[PW91] W2B (ditungsten boride) in I4/mcm, #140, neutral vacant W site, 24-atom simulation cell, -2% equibiaxial strain parallel to (001): average DOS within approximately ±0.4 eV of the Fermi level = 0.473 states/eV per atom
[PBEsol+D3(BJ)] Ga2Al2SiO8 in Cm, Zn substituting for Al (6-fold site), 1 in 4 (remark: doubtful): net spin magnetic moment per cell = 1 μB